| formula | symmetry | case | theory | remark | result |
|---|---|---|---|---|---|
| In3NiPd (11-20) | P3m1 | 6.7 Å thin film | PBEsol | doubtful | electronic DOS in a window of about ±0.2 eV centered on the Fermi energy 0.549 states/eV per atom |
| NiCoB2 | Pmn2_1 | - | PBEsol | - | electronic DOS in a window of about ±0.2 eV centered on the Fermi energy 0.453 states/eV per atom; arithmetic mean of the Voigt and Reuss shear moduli 139.6 GPa; Hill Young's modulus EH 363.2 GPa |
| HfTiGa2As2 | C2 | - | PBE | - | electronic DOS in a window of about ±0.2 eV centered on the Fermi energy 0.312 states/eV per atom |
| ZrWTe8 | P422 | (110) surface, 18.3 Å film | PBEsol | - | electronic DOS in a window of about ±0.2 eV centered on the Fermi energy 0.325 states/eV per atom |